Calculated properties

r²SCAN+rVV10 run on K3YNp2Te6 in C2/m, monoclinic finished: hole mass (along b) = 1.4 m_e, hole mass (at 18° from a) = 2.8 m_e, hole mass (at 18° from the normal to the ab plane) = 5.7 m_e
r²SCAN+rVV10 run on Fr2Sb3 in Fmmm finished: formation energy = -0.45 eV per atom
r²SCAN run on Sr3Mg7Sn4 in C2/m, monoclinic (remark: metallic, and in good metals electrons carry most of the heat) finished: bulk over shear modulus = 1.37, longitudinal sound speed = 4.48 km/s, transverse sound speed = 2.73 km/s, mean sound speed = 3.01 km/s, Debye temperature = 297 K, minimum lattice thermal conductivity = 0.61 W/(m K)
r²SCAN+SOC run on Ag2ZnSeBr2 in Cmc21 finished: valence spin splitting = 0.00 meV, conduction spin splitting = 0.00 meV
r²SCAN+rVV10 run on Na2CeSb2Se6 in C2/m, monoclinic finished: calculated band gap = 0.57 eV
r²SCAN+U run on BaNiCr2O8 in R-3, rhombohedral finished: quadrupole coupling size (Ni) = 0.309 MHz, highest NQR line (Ni) = 0.154 MHz, field gradient Vzz (Cr) = 2.59 ×10²¹ V/m², field gradient's asymmetry (Cr) = 0.00, quadrupole coupling size (Cr) = 9.41 MHz, highest NQR line (Cr) = 4.70 MHz
r²SCAN+rVV10 run on Tl2In3I5 in C2/m finished: bulk modulus = 18 GPa
r²SCAN run on Ca4IrGa3 in Pmm2 finished: nearest neighbours (Ir–Ga) = 2.45 Å, nearest neighbours (Ga–Ga) = 2.58 Å, nearest neighbours (Ca–Ir) = 2.96 Å, nearest neighbours (Ca–Ga) = 3.06 Å